We ran HSE06 on a Mn(Si) center in 3C-silicon carbide in F-43m (net spin 2 μB at charge +1 and 3 μB at charge 0) (remark: such values missed their lab check) and found that its relaxation energy (charge +1, from the geometry of charge 0) is 0.35 eV, its Huang Rhys factor (charge +1, from the geometry of charge 0) is 5.4, its effective phonon energy (charge +1, along the +1/0 configuration coordinate) is 57 meV, its relaxation energy (charge 0, from the geometry of charge +1) is 0.40 eV, its Huang Rhys factor (charge 0, from the geometry of charge +1) is 5.8 and its effective phonon energy (charge 0, along the +1/0 configuration coordinate) is 61 meV.